Computed values

Q: What does r²SCAN give for an O atom (bonded to 1 In and 3 Ga; 3.56 Å from the defect) at an O vacancy holding one H (charge -1; as H on metal; the missing O was bonded to 1 In and 2 Ga; nearest metals Ga at 1.7 Å, Ga at 1.9 Å, In at 2.2 Å, In at 3.2 Å and Ga at 3.5 Å) in amorphous In-Ga-O with In:Ga = 1:2 (remark: such values missed their lab check; a learned potential made the glass; the structure isn't a minimum in HSE06; metals trap two of the electrons, and in HSE06 such forms are almost never as stable as charge +1)?
A: The ¹⁷O quadrupole coupling constant (C_Q) is 4.15 MHz and the quadrupole asymmetry parameter η is 0.49.

Q: What does HSE06 on r²SCAN geometries give for an O atom (bonded to 3 Ga; 2.91 Å from the defect) at an O vacancy holding one H (charge -1; as H on metal; the missing O was bonded to 1 In and 2 Ga; nearest metals Ga at 1.3 Å, Ga at 1.8 Å, In at 2.4 Å, Ga at 3.1 Å and Ga at 3.6 Å) in amorphous In-Ga-O with In:Ga = 1:5 (remark: such values missed their lab check; a learned potential made the glass; the structure isn't a minimum in HSE06; it may ionize in a larger cell; metals trap two of the electrons, and in HSE06 such forms are almost never as stable as charge +1)?
A: The ¹⁷O quadrupole coupling constant (C_Q) is 5.85 MHz.

Q: What does HSE06 on r²SCAN geometries give for an O atom (bonded to 2 In and 1 Ga; 3.41 Å from the defect) at an O vacancy holding one H (charge +1; as H on metal; the missing O was bonded to 4 In; nearest metals In at 2.0 Å, In at 2.5 Å, In at 2.6 Å, In at 3.4 Å and In at 4.2 Å) in amorphous oxide with a metal composition of In:Ga:Zn = 10:1:1 (remark: such values missed their lab check; a learned potential made the glass)?
A: The ¹⁷O quadrupole coupling constant (C_Q) is 5.36 MHz.

Q: What does HSE06 on r²SCAN geometries give for an O atom (bonded to 1 In and 2 Ga; 3.78 Å from the defect) at interstitial H (charge -1; as a hydroxyl; nearest metals Ga at 2.4 Å, In at 2.5 Å, In at 2.6 Å, Ga at 2.9 Å and In at 3.1 Å) in amorphous oxide with a metal composition of In:Ga:Zn = 3:1:1 (remark: such values missed their lab check; a learned potential made the glass; it may ionize in a larger cell; metals trap two of the electrons, and in HSE06 such forms are almost never as stable as charge +1; includes a lasting rearrangement of the glass)?
A: The ¹⁷O quadrupole coupling constant (C_Q) is 5.48 MHz.

Q: What does HSE06 on r²SCAN geometries give for an O atom (of a hydroxyl; neighbours Ga at 1.98 Å (which has 4 O), Zn at 2.05 Å (4 O), In at 2.23 Å (6 O); H at 1.023 Å; 1.02 Å from the defect) at interstitial H (charge +1; as a hydroxyl; nearest metals Zn at 2.4 Å, Ga at 2.5 Å, In at 2.6 Å, In at 2.8 Å and In at 2.9 Å) in amorphous oxide with a metal composition of In:Ga:Zn = 4:1:1 (remark: such values missed their lab check; a learned potential made the glass)?
A: The ¹⁷O quadrupole coupling constant (C_Q) is -3.08 MHz and the quadrupole asymmetry parameter η is 0.39.

Q: What does r²SCAN give for an O atom (bonded to 2 Ga and 2 Zn; 3.80 Å from the defect) at an O vacancy with one H 2.5 Å away (charge -1; as H on metal; the missing O was bonded to 2 In, 1 Ga and 1 Zn; the metals nearest to the vacant site are In at 1.8 Å, In at 1.9 Å, Ga at 2.3 Å, Zn at 2.5 Å and Zn at 3.7 Å) in amorphous oxide with a metal composition of In:Ga:Zn = 1:3:2 (remark: such values missed their lab check; a learned potential made the glass; metals trap two of the electrons, and in HSE06 such forms are almost never as stable as charge +1; the sign means little, as η is near 1)?
A: The ¹⁷O quadrupole coupling constant (C_Q) is -2.84 MHz and the quadrupole asymmetry parameter η is 0.91.

Q: What does r²SCAN give for an O atom (bonded to 2 In and 2 Zn at 2.02 to 2.13 Å) in amorphous In-Zn-O with In:Zn = 2:1 (sample 6, generated by quenching, no defect introduced) (remark: such values missed their lab check; a learned potential made the glass)?
A: The ¹⁷O quadrupole coupling constant (C_Q) is -2.92 MHz and the quadrupole asymmetry parameter η is 0.66.

Q: What does r²SCAN give for an O atom (bonded to 2 In and 2 Ga; 3.79 Å from the defect) at interstitial H (charge -1; as a hydroxyl; nearest metals Ga at 2.4 Å, In at 2.6 Å, Ga at 2.8 Å, In at 3.0 Å and In at 3.1 Å) in amorphous In-Ga oxide (In:Ga = 2:1) (remark: such values missed their lab check; a learned potential made the glass; metals trap two of the electrons, and in HSE06 such forms are almost never as stable as charge +1)?
A: The ¹⁷O quadrupole coupling constant (C_Q) is 3.92 MHz and the quadrupole asymmetry parameter η is 0.80.

Q: What does HSE06 on r²SCAN geometries give for an O atom (bonded to 3 Ga at 1.81 to 2.10 Å) in amorphous Ga-Zn oxide (Ga:Zn = 5:1) (defect-free, quenched sample 3) (remark: such values missed their lab check; a learned potential made the glass)?
A: The ¹⁷O quadrupole coupling constant (C_Q) is 5.28 MHz.

Q: What does LAK on r²SCAN geometries give for an O atom (bonded to 1 Ga and 2 Zn; 2.85 Å from the defect) at an O vacancy (charge +2; the missing O was bonded to 2 In, 1 Ga and 1 Zn; nearest metals In at 2.0 Å, Ga at 2.1 Å, In at 2.6 Å, Zn at 2.8 Å and Zn at 3.2 Å) in amorphous oxide with a metal composition of In:Ga:Zn = 3:1:2 (remark: such values missed their lab check; a learned potential made the glass; includes a lasting rearrangement of the glass)?
A: The ¹⁷O quadrupole coupling constant (C_Q) is 3.96 MHz.

Q: What does LAK on r²SCAN geometries give for an O atom (bonded to 3 In and 1 Zn; to 2 In and 1 Zn without the defect; 3.65 Å from the defect) at an O vacancy (charge +2; the missing O was bonded to 3 In; nearest metals In at 2.2 Å, In at 2.4 Å, In at 2.7 Å, Zn at 2.9 Å and In at 3.4 Å) in amorphous In-Zn-O with In:Zn = 5:1 (remark: such values missed their lab check; a learned potential made the glass)?
A: The ¹⁷O quadrupole coupling constant (C_Q) is 3.36 MHz.

Task: estimate the LAK on r²SCAN geometries result for an O atom (bonded to 3 Ga; 2.90 Å from the defect) at interstitial H (charge +1; as a hydroxyl; nearest metals Ga at 2.4 Å, Ga at 2.5 Å, Zn at 2.6 Å, Zn at 2.7 Å and Ga at 2.9 Å) in amorphous oxide with a metal composition of In:Ga:Zn = 1:3:6 (remark: such values missed their lab check; a learned potential made the glass).
Answer: ¹⁷O quadrupole coupling constant (C_Q) 4.68 MHz

Task: estimate the HSE06 on r²SCAN geometries result for an O atom (bonded to 1 Ga and 3 Zn; 3.92 Å from the defect) at interstitial H (charge -1; as a hydroxyl; nearest metals Zn at 2.5 Å, Zn at 2.6 Å, Zn at 2.7 Å, Zn at 2.8 Å and Zn at 2.9 Å) in amorphous Ga-Zn-O with Ga:Zn = 1:5 (remark: such values missed their lab check; a learned potential made the glass; metals trap two of the electrons, and in HSE06 such forms are almost never as stable as charge +1; includes a lasting rearrangement of the glass).
Answer: ¹⁷O quadrupole coupling constant (C_Q) 3.43 MHz

Q: What does LAK on r²SCAN geometries give for an O atom (neighbours Zn at 1.98 Å (which has 5 O), In at 2.14 Å (6 O), In at 2.22 Å (4 O), In at 2.35 Å (6 O); 3.53 Å from the defect) at an O vacancy (charge 0; the missing O was bonded to 1 In, 1 Ga and 1 Zn; nearest metals In at 1.8 Å, Ga at 2.0 Å, Zn at 2.2 Å, In at 3.3 Å and In at 3.5 Å) in amorphous In-Ga-Zn oxide (In:Ga:Zn = 2:3:1) (remark: such values missed their lab check; a learned potential made the glass; includes a lasting rearrangement of the glass)?
A: The ¹⁷O quadrupole coupling constant (C_Q) is -1.74 MHz and the quadrupole asymmetry parameter η is 0.23.

Task: estimate the r²SCAN result for an O atom (bonded to 1 In and 3 Zn; 3.81 Å from the defect) at interstitial H (charge -1; as H on metal; nearest metals Zn at 1.9 Å, In at 1.9 Å, Zn at 2.2 Å, Zn at 2.5 Å and Zn at 3.2 Å) in amorphous oxide with a metal composition of In:Ga:Zn = 1:1:4 (remark: such values missed their lab check; a learned potential made the glass; usually not the lowest form at this charge; includes a lasting rearrangement of the glass).
Answer: ¹⁷O quadrupole coupling constant (C_Q) -2.38 MHz and quadrupole asymmetry parameter η 0.27

Q: What does r²SCAN give for an O atom (bonded to 1 In, 1 Ga and 2 Zn at 1.83 to 2.29 Å) in amorphous oxide with a metal composition of In:Ga:Zn = 3:2:1 (sample 3, generated by quenching, no defect introduced) (remark: such values missed their lab check; a learned potential made the glass)?
A: The ¹⁷O quadrupole coupling constant (C_Q) is -2.65 MHz and the quadrupole asymmetry parameter η is 0.30.

Task: estimate the r²SCAN result for an O atom (bonded to 4 Zn; to 1 In and 4 Zn without the defect; 2.63 Å from the defect) at an O vacancy holding one H (charge -1; as H on metal; the missing O was bonded to 3 Zn; nearest metals Zn at 1.7 Å, Zn at 1.7 Å, Zn at 2.8 Å, Zn at 3.1 Å and In at 3.1 Å) in amorphous In-Zn-O with In:Zn = 1:2 (remark: such values missed their lab check; a learned potential made the glass; it may ionize in a larger cell; metals trap two of the electrons, and in HSE06 such forms are almost never as stable as charge +1; includes a lasting rearrangement of the glass; the sign means little, as η is near 1).
Answer: ¹⁷O quadrupole coupling constant (C_Q) -2.09 MHz and quadrupole asymmetry parameter η 1

Task: estimate the r²SCAN result for an O atom (bonded to 3 Ga at 1.84 to 1.94 Å) in amorphous In-Ga-O with In:Ga = 1:1 (sample 5, generated by quenching, no defect introduced) (remark: such values missed their lab check; a learned potential made the glass).
Answer: ¹⁷O quadrupole coupling constant (C_Q) 5.89 MHz and quadrupole asymmetry parameter η 0.50

Task: estimate the r²SCAN result for an O atom (bonded to 2 In, 1 Ga and 1 Zn; 3.98 Å from the defect) at an O vacancy (charge 0; the missing O was bonded to 2 In and 1 Zn; nearest metals In at 1.8 Å, Zn at 2.0 Å, In at 2.1 Å, In at 3.5 Å and Ga at 3.5 Å) in amorphous oxide with a metal composition of In:Ga:Zn = 4:2:3 (remark: such values missed their lab check; a learned potential made the glass; the sign means little, as η is near 1).
Answer: ¹⁷O quadrupole coupling constant (C_Q) -1.84 MHz and quadrupole asymmetry parameter η 0.95

Q: What does HSE06 on r²SCAN geometries give for an O atom (bonded to 1 In, 1 Ga and 2 Zn at 1.93 to 2.28 Å) in amorphous oxide with a metal composition of In:Ga:Zn = 1:2:1 (sample 7, generated by quenching, no defect introduced) (remark: such values missed their lab check; a learned potential made the glass)?
A: The ¹⁷O quadrupole coupling constant (C_Q) is 3.62 MHz.

Q: What does r²SCAN give for an O atom (bonded to 3 Ga; 3.33 Å from the defect) at interstitial H (charge -1; as a hydroxyl; nearest metals Zn at 2.2 Å, Zn at 2.4 Å, Ga at 2.5 Å, Ga at 3.0 Å and Ga at 3.0 Å) in amorphous Ga-Zn oxide (Ga:Zn = 1:1) (remark: such values missed their lab check; a learned potential made the glass; metals trap two of the electrons; includes a lasting rearrangement of the glass)?
A: The ¹⁷O quadrupole coupling constant (C_Q) is 5.48 MHz and the quadrupole asymmetry parameter η is 0.39.

Task: estimate the r²SCAN result for an O atom (bonded to 3 In and 1 Ga; 2.19 Å from the defect) at interstitial H (charge -1; as a hydroxyl; nearest metals Ga at 2.4 Å, In at 2.6 Å, In at 2.7 Å, In at 2.8 Å and In at 2.9 Å) in amorphous In-Ga oxide (In:Ga = 3:1) (remark: such values missed their lab check; a learned potential made the glass; metals trap two of the electrons, and in HSE06 such forms are almost never as stable as charge +1; includes a lasting rearrangement of the glass).
Answer: ¹⁷O quadrupole coupling constant (C_Q) -1.09 MHz and quadrupole asymmetry parameter η 0.76

Task: estimate the LAK on r²SCAN geometries result for an O atom (bonded to 4 In; 3.27 Å from the defect) at interstitial H (charge -1; as H on metal; nearest metals Zn at 1.6 Å, Zn at 1.6 Å, In at 2.9 Å, In at 2.9 Å and In at 3.2 Å) in amorphous In-Zn-O with In:Zn = 1:1 (remark: such values missed their lab check; a learned potential made the glass; usually not the lowest form at this charge; includes a lasting rearrangement of the glass).
Answer: ¹⁷O quadrupole coupling constant (C_Q) -1.86 MHz

Q: What does HSE06 on r²SCAN geometries give for an O atom (bonded to 3 Ga; 2.96 Å from the defect) at an O vacancy holding one H (charge +1; as H on metal; the missing O was bonded to 3 Ga; nearest metals Ga at 1.7 Å, Ga at 1.9 Å, Ga at 2.3 Å, Ga at 3.0 Å and Ga at 3.7 Å) in Ga2O3 in the amorphous phase (remark: such values missed their lab check; a learned potential made the glass)?
A: The ¹⁷O quadrupole coupling constant (C_Q) is 6.53 MHz.

Task: estimate the r²SCAN result for an O atom (bonded to 1 Ga and 3 Zn; to 1 Ga and 2 Zn without the defect; 2.44 Å from the defect) at an O vacancy with one H 4.1 Å away (charge +1; as H on metal; the missing O was bonded to 2 Ga and 1 Zn; the metals nearest to the vacant site are Zn at 2.0 Å, Ga at 2.5 Å, Ga at 3.3 Å, In at 3.6 Å and In at 3.7 Å) in low-density amorphous InGaZnO4 (4.75 g/cm³) (remark: such values missed their lab check; a learned potential made the glass; includes a lasting rearrangement of the glass).
Answer: ¹⁷O quadrupole coupling constant (C_Q) 3.16 MHz and quadrupole asymmetry parameter η 0.64

Q: What does r²SCAN give for an O atom (bonded to 2 In and 1 Zn at 1.92 to 2.11 Å) in amorphous oxide with a metal composition of In:Ga:Zn = 2:1:3 (sample 3, generated by quenching, no defect introduced) (remark: such values missed their lab check; a learned potential made the glass)?
A: The ¹⁷O quadrupole coupling constant (C_Q) is 5.59 MHz and the quadrupole asymmetry parameter η is 0.34.

Task: estimate the LAK on r²SCAN geometries result for an O atom (bonded to 2 In and 1 Ga; 3.39 Å from the defect) at an O vacancy holding two H (charge +2; as one H on metal and a hydroxyl; the missing O was bonded to 1 In, 1 Ga and 1 Zn; nearest metals Ga at 1.7 Å, In at 2.3 Å, Zn at 2.4 Å, In at 3.3 Å and Zn at 3.4 Å) in amorphous In-Ga-Zn oxide (In:Ga:Zn = 2:1:2) (remark: such values missed their lab check; a learned potential made the glass).
Answer: ¹⁷O quadrupole coupling constant (C_Q) 4.27 MHz

Task: estimate the r²SCAN result for an O atom (bonded to 4 Zn; 2.88 Å from the defect) at interstitial H (charge -1; as a hydroxyl; nearest metals Zn at 2.3 Å, Zn at 2.5 Å, Zn at 2.7 Å, In at 2.7 Å and In at 2.7 Å) in amorphous In-Zn-O with In:Zn = 1:3 (remark: such values missed their lab check; a learned potential made the glass; it may ionize in a larger cell; metals trap two of the electrons, and in HSE06 such forms are almost never as stable as charge +1).
Answer: ¹⁷O quadrupole coupling constant (C_Q) 2.52 MHz and quadrupole asymmetry parameter η 0.43

Q: What does r²SCAN give for an O atom (bonded to 4 In; 3.38 Å from the defect) at interstitial H (charge +1; as a hydroxyl; nearest metals Zn at 2.5 Å, In at 2.5 Å, Ga at 2.7 Å, In at 2.7 Å and In at 2.9 Å) in amorphous In-Ga-Zn oxide (In:Ga:Zn = 2:1:1) (remark: such values missed their lab check; a learned potential made the glass; includes a lasting rearrangement of the glass)?
A: The ¹⁷O quadrupole coupling constant (C_Q) is -2.26 MHz and the quadrupole asymmetry parameter η is 0.60.

Task: estimate the LAK on r²SCAN geometries result for an O atom (bonded to 1 In and 2 Zn; 3.88 Å from the defect) at interstitial H (charge -1; as a hydroxyl; nearest metals Zn at 2.6 Å, Zn at 2.6 Å, In at 2.6 Å, In at 2.6 Å and Ga at 2.7 Å) in amorphous In-Ga-Zn oxide (In:Ga:Zn = 5:1:3) (remark: such values missed their lab check; a learned potential made the glass; metals trap two of the electrons, and in HSE06 such forms are almost never as stable as charge +1; includes a lasting rearrangement of the glass).
Answer: ¹⁷O quadrupole coupling constant (C_Q) 4.10 MHz

Q: What does r²SCAN give for an O atom (bonded to 4 Zn; 2.93 Å from the defect) at interstitial H (charge -1; as H on metal; nearest metals Zn at 1.6 Å, Zn at 1.6 Å, Ga at 3.0 Å, Zn at 3.5 Å and Zn at 3.6 Å) in amorphous Ga-Zn oxide (Ga:Zn = 1:2) (remark: such values missed their lab check; a learned potential made the glass; usually not the lowest form at this charge; includes a lasting rearrangement of the glass)?
A: The ¹⁷O quadrupole coupling constant (C_Q) is -1.51 MHz and the quadrupole asymmetry parameter η is 0.35.

Task: estimate the HSE06 on r²SCAN geometries result for an O atom (bonded to 4 Zn; 3.11 Å from the defect) at an O vacancy with one H 3.7 Å away (charge -1; as H on metal; the missing O was bonded to 2 Ga and 1 Zn; the metals nearest to the vacant site are Zn at 1.4 Å, In at 1.9 Å, Zn at 2.3 Å, Ga at 3.0 Å and Zn at 3.3 Å) in amorphous oxide with a metal composition of In:Ga:Zn = 1:1:2 (remark: such values missed their lab check; a learned potential made the glass; metals trap two of the electrons, and in HSE06 such forms are almost never as stable as charge +1).
Answer: ¹⁷O quadrupole coupling constant (C_Q) 2.22 MHz